Simulation summary

the first intermediate in the aqueous cleavage of the Si-N bond of Si(CH3)2(NH2)-NHSiH3 (a cluster model of SiCN) by HF with H3O⁺, 3 further explicit waters, etchant at 1 mol/L, its parts already together, associative path; at this point: adduct
functional: ωB97M-V/SMD//B3LYP-D4
bond order (Wiberg) of the Si–N linkage to the departing fragment: 0.71
central Si atomic charge (IAO): 1.61 e
intrinsic atomic orbital (IAO) charge of the departing nitrogen: -1.12 e
Si-F Wiberg bond order (new bond): 0.42